Simulation summary

With PET-OMAD-S (machine-learned potential), we obtain for WTi4C5 (space group I4/m) a shear modulus (Hill average) of 170.9 GPa, a Young's modulus (Hill average) of 424.0 GPa, an elastic constant C11 of 540.5 GPa, an elastic constant C12 of 151.2 GPa, an elastic constant C13 of 119.7 GPa and an elastic constant C33 of 585.3 GPa.

With PET-OMAD-S (machine-learned potential), we obtain for CdSn3Se4 (space group Pm-3m) a shear modulus (Hill average) of 22.12 GPa, a Young's modulus (Hill average) of 58.04 GPa, a highest zone-centre vibration of the computed cell of 100.1 cm⁻¹, an energy of mixing from CdSe and SnSe in the Fm-3m structure of 9.760 meV/atom, a Poisson's ratio (Hill average) of 0.312 and a longitudinal speed of sound in a polycrystal of 3.546 km/s.